{"compound": "PtPd3Ni2Si3", "space_group": "Amm2", "method": "DFT (PBEsol)", "DOS within ~0.2 eV of E_F [states/eV per atom]": 0.217}
{"compound": "InSn", "space_group": "#194", "method": "PBE+D3(BJ)", "remark": "doubtful", "DOS within ~0.2 eV of E_F [states/eV per atom]": 0.559, "average band velocity magnitude at E_F [10⁵ m/s]": 10.71}
{"compound": "TiNbO4", "space_group": "Cmmm", "system": "+3.38% shear strain between [010] and [001]", "method": "DFT (PBE)", "DOS within ~0.2 eV of E_F [states/eV per atom]": 0.607, "E(ε) − E(0) [meV per atom]": 3.907, "τ_shear [GPa]": 3.280}
{"compound": "CoNi2Al3", "space_group": "#123", "system": "+4.5% shear, axes [100] and [001]", "method": "DFT (PBEsol)", "DOS within ~0.2 eV of E_F [states/eV per atom]": 0.486, "E(ε) − E(0) [meV per atom]": 10.12, "τ_shear [GPa]": 6.145}
{"compound": "TiNbCSi", "space_group": "R3m", "system": "on the lattice of HfNbCSi", "method": "revTPSS", "DOS within ~0.2 eV of E_F [states/eV per atom]": 0.765, "average band velocity magnitude at E_F [10⁵ m/s]": 3.251}
{"compound": "HfTi2Nb2N5", "space_group": "#160", "system": "uniaxial [0001] strain of -1%", "method": "DFT (PBE)", "remark": "doubtful", "DOS within ~0.2 eV of E_F [states/eV per atom]": 0.390}
{"compound": "Pt3PdGe2Si2", "space_group": "#6", "system": "at p = 4 GPa", "method": "DFT (r2SCAN)", "DOS within ~0.2 eV of E_F [states/eV per atom]": 0.236}
{"compound": "ZrTaSi2", "space_group": "Pmc21", "method": "DFT (PBE)", "DOS within ~0.2 eV of E_F [states/eV per atom]": 0.415}